Computed values

Pb3Tc on amorphous Al2O3 | r2SCAN meta-GGA (remark: a learned potential made the glass) | work function of the parted electrode 3.89 eV | unrelaxed work of separation 0.260 J/m²
BaTi on a-Al₂O₃ | r2SCAN meta-GGA (remark: a learned potential made the glass) | work function of the parted electrode 2.35 eV | unrelaxed work of separation 2.49 J/m²
Ca₃V on a-Al₂O₃ | r2SCAN meta-GGA (remark: a learned potential made the glass) | work function of the parted electrode 2.79 eV
HfNi on a-Al₂O₃ | r2SCAN meta-GGA (remark: a learned potential made the glass) | work function of the parted electrode 3.63 eV | unrelaxed work of separation 2.93 J/m²
HfRu on a-HfO₂ | r2SCAN meta-GGA (remark: a learned potential made the glass) | work function of the parted electrode 3.65 eV | unrelaxed work of separation 3.40 J/m²
CrTa on a-ZrO₂ | r2SCAN meta-GGA (remark: a learned potential made the glass) | work function of the parted electrode 4.08 eV | unrelaxed work of separation 3.51 J/m²
Nb on a-ZrO₂ | r2SCAN meta-GGA (remark: a learned potential made the glass) | work function of the parted electrode 3.86 eV | unrelaxed work of separation 3.21 J/m²
AgPt on a-ZrO₂ | r2SCAN meta-GGA (remark: a learned potential made the glass) | work function of the parted electrode 4.33 eV | unrelaxed work of separation 0.889 J/m²
GaZn on a-ZrO₂ | r2SCAN meta-GGA (remark: a learned potential made the glass) | work function of the parted electrode 4.14 eV | unrelaxed work of separation 0.907 J/m²
RhTi on a-ZrO₂ | r2SCAN meta-GGA (remark: a learned potential made the glass) | work function of the parted electrode 3.79 eV | unrelaxed work of separation 3.14 J/m²
HfTi on a-HfSiO₄ | r2SCAN meta-GGA (remark: a learned potential made the glass) | work function of the parted electrode 3.45 eV | unrelaxed work of separation 3.36 J/m²
SrTi on a-HfO₂ | r2SCAN meta-GGA (remark: a learned potential made the glass) | work function of the parted electrode 2.78 eV | unrelaxed work of separation 2.94 J/m²